Crystal; Space group; Case; Functional; Remark; ⁶⁷Zn isotropic hyperfine interaction A_iso [MHz]; b(⁶⁷Zn) (hyperfine convention A∥ = a + 2b) [MHz]
wurtzite ZnO; P63mc; Cu on Zn's site next to N on O's site, charge -1, spin 1/2, about C3v symmetry, nucleus: Zn with 1 N at 1.92 Å and 3 O at 2.01 to 2.03 Å, 3.09 Å from the atom with the most spin, mean of 3 alike; DD-PBE0 on HSE06 geometries; the isotropic part lacks core polarization; -5.29; -0.84